First-principles data

1. Fe5Ni4Cu (space group P-1, No. 2): r²SCAN μ_Cu 0.08 μ_B
2. MgHfCo2 (space group P4/mmm): r²SCAN absorptive part of the interband relative permittivity at 3 eV 15, absorptive part of the interband relative permittivity at 5 eV 9.5
3. ZrPtCu4 (space group F-43m): r²SCAN Bader volume averaged over Zr sites 12.8 Å^3, Bader volume averaged over Pt sites 20.6 Å^3, Bader volume averaged over Cu sites 11.8 Å^3
4. RuRh2IrGa4 (space group R-3m): r²SCAN shear elastic modulus 97.6 GPa, modulus of elasticity 256 GPa, negative ratio of transverse to axial strain 0.31, density 11.9 g/cc, modulus of hydrostatic compression 226 GPa, universal elastic anisotropy (A_U) 0.02